Simulation summary

Sc2RuBi (P4/mmm), (110) surface, 6.9 Å film by LDA (remark: doubtful: it includes the strain energy of another functional's geometry) -> surface energy 1.39 J/m2
orthorhombic Cl4Cu2KLi (I222), (001) surface, 16.0 Å thick by MACE-MPA-0+D3(BJ) (machine-learned potential) -> surface energy 0.23 J/m2
rhombohedral BiO3Sr (R-3), (11-20) surface, 12.2 Å thick by r2SCAN+D3(BJ)-ATM -> surface energy 0.71 J/m2
PbSnSe2 (P-1) by HSE06 -> computed gap between filled and empty levels 0.175 eV
BaRuIrGe2 (I-4m2), (100) surface, 17.1 Å film by vdW-DF2 -> work function 3.53 eV
tetragonal Ag2La5Sn (I4/mcm), substitutional Lu on the La site (Lu_{La}) (12-fold site), 1 of 20 replaced by PBEsol -> substitution energy 0.13 eV
trigonal Al3CuTi2 (P3m1) by HSE06 -> density of states within about 0.4 eV of the Fermi level 0.495 states/eV per atom
rhombohedral NOZr6 (R-3), neutral vacant N site (Va_{N}), 32-atom supercell, referenced to the pure elements by SevenNet-l3i5 (machine-learned potential) -> formation energy 3.26 eV
tetragonal CaCuO2 (P4/mmm), substitutional Sc on the Cu site (Sc_{Cu}), 1 of 8 replaced by PBEsol -> substitution energy -5.07 eV
tetragonal Mn2NbZr (P4/mmm), (110) surface, 8.7 Å thick by PBEsol -> density of states within about 0.2 eV of the Fermi level 0.995 states/eV per atom, spin polarisation near the Fermi level -44.39 %, largest spin moment on one atom 1.932 μB
T′-lanthanum cuprate (I4/mmm), substitutional Si on the Cu site (Si_{Cu}), 1 of 5 replaced by vdW-DF (remark: doubtful: it includes the strain energy of another functional's geometry) -> substitution energy -4.34 eV
monoclinic Ca2Ge2P2Pd3Rh (C2) by BEEF-vdW -> volume 18.1 Å³/atom
BaPtGa (P213), (001) surface, 10.2 Å film by AM05 -> density of states within about 0.2 eV of the Fermi level 0.496 states/eV per atom
rhombohedral In3Sc4Se8Tl (R-3m) by HSE06 -> formation energy -1.37 eV/atom
tetragonal Fe4RhZr5 (P4/mmm), (110) surface, 8.9 Å thick by HSE06 -> computed band gap 0.00 eV
ScBi2SbSe6, As substituting for Se (site 2 of 6) in a sheet, 1 in 24 by r2SCAN (remark: doubtful) -> net spin moment of the cell 0.499 μB, largest spin moment on one atom 0.074 μB
monoclinic Cu2MgSe3SiTe (Cm), (010) surface, 8.2 Å thick by r2SCAN+SOC -> computed band gap 2.01 eV
orthorhombic Hg2MgTe3 (Imm2), substitutional Be on the Mg site (Be_{Mg}), 1 of 5 replaced by PBEsol -> computed widest gap near the Fermi level 0.204 eV, computed gap between filled and empty levels 0.204 eV
tetragonal AgCl2Cs, (100) surface, 9.9 Å thick by PBEsol -> electron affinity 2.93 eV
V2Mo (Fd-3m), neutral V-on-Mo antisite, 24-atom cell by r2SCAN -> mean outward shift of the defect site's first shell of neighbours -0.012 Å, largest shift of a host atom 0.017 Å
BaCoGe (P4/nmm), (101) surface, 14.8 Å film by PET-OMat-S (machine-learned potential) -> surface energy 0.50 J/m2
Ag2AuMg3, (101) film, approximately 9 Å thick, {310} in cubic notation, with lithium replacing the outermost silver by PBEsol -> mean distance to the nearest neighbour 2.758 Å, height between the outermost atoms 8.882 Å, distance from a replaced site to the nearest atom of the rest of the film 2.646 Å
TiMo2AlC2 (P63/mmc), Pb substituting for Mo, 1 in 16 by MACE-MPA-0 (machine-learned potential) -> substitution energy 4.02 eV
orthorhombic silicon disulfide (SiS2) (Pna21), (100) surface, 11.7 Å thick by HSE06 -> computed smallest direct gap 2.338 eV